Simulation summary

In the lab, GaP0.75As0.25 (alloy, F-43m) shows a band gap of 2.12 eV (300 K, indirect, single-crystal epitaxial film, optical measurement).
Q: What does DFT-HSE06 give for Ga4P3As (space group P-43m, no. 215)?
A: The calculated band gap is 2.0 eV.